With r2SCAN, we obtain for rubidium tantalum oxide (Rb₂Ta₁₅O₃₂) (R-3) a formation energy of -2.92 eV atom⁻¹.

Calculations on Mg2TaN3 (Cmc21) with r2SCAN+rVV10 yield a formation energy of -1.30 eV atom⁻¹.

With r2SCAN+rVV10, we obtain for bismuth scandium telluride (BiSc₃Te₂) (Immm) a formation energy of -1.16 eV atom⁻¹.

Calculations on cubic CaSiO₃ perovskite with HSE06 yield a formation energy of -2.91 eV atom⁻¹. When CaSiO3 (phase not stated) is measured, the formation enthalpy is -1634.9 kJ/mol (single crystal, 298 K).

With r2SCAN+rVV10, we obtain for Sc3ZrO (Cm) a formation energy of -1.28 eV atom⁻¹.

With r2SCAN, we obtain for Nb54C (P4/mmm) (no spin) a formation energy of -0.02 eV atom⁻¹.

Calculations on Cd3Ga2Te6 (C2) with r2SCAN yield a formation energy of -0.49 eV atom⁻¹.

Calculations on barium calcium tungsten oxide (Ba₇CaW₁₆O₄₈) (C2/m) with r2SCAN+U yield a formation energy of -2.46 eV atom⁻¹.

Calculations on scandium iridium oxide (Sc₃IrO₆) (R-3) with r2SCAN yield a formation energy of -3.03 eV atom⁻¹.

Calculations on lithium silver antimonide (LiAg₄Sb) (Cmmm) with r2SCAN yield a formation energy of -0.13 eV atom⁻¹.

With r2SCAN, we obtain for the La-Ni compound La₂Ni₃ (P2₁/c) (no spin) a formation energy of -0.27 eV atom⁻¹.

With r2SCAN, we obtain for Fe2Co3 (I4/mmm) a formation energy of -0.18 eV atom⁻¹.

With r2SCANh, we obtain for Zr₃GeO₈ (I-42m) a formation energy of -3.30 eV atom⁻¹.

With HSE06+D3, we obtain for Ta₃TeI₆Br (P3m1) a formation energy of -0.57 eV atom⁻¹.

With r2SCAN+rVV10, we obtain for cadmium tin arsenide (CdSn₂As₂) (R-3m) a formation energy of -0.10 eV atom⁻¹.

With r2SCAN, we obtain for TaNb6In (R-3m) a formation energy of 0.00 eV atom⁻¹.

Calculations on Li2IrGa (F-43m) with r2SCAN yield a formation energy of -0.45 eV atom⁻¹.

Calculations on SiTe (Cmc2₁) with r2SCAN+D4 yield a formation energy of -0.03 eV atom⁻¹.

Calculations on the Sm-Ni-Sn compound SmNi₄Sn₂ (I4/mcm) with r2SCAN yield a formation energy of -0.40 eV atom⁻¹.

With r2SCAN+rVV10, we obtain for yttrium oxide (Y₄O) (C2/c) a formation energy of -1.20 eV atom⁻¹.

With r2SCAN, we obtain for lanthanum copper silicide (La₃Cu₄Si₄) (Immm) a formation energy of -0.65 eV atom⁻¹.

With r2SCAN, we obtain for the Pt-Cu compound Pt₅Cu₄ (I4/mmm) a formation energy of -0.12 eV atom⁻¹.

With r2SCAN, we obtain for Al16Ti7RuO40 (Fmm2) a formation energy of -3.17 eV atom⁻¹.

With r2SCAN+rVV10, we obtain for Nd4ZnTe3 (Cmmm) a formation energy of -1.36 eV atom⁻¹.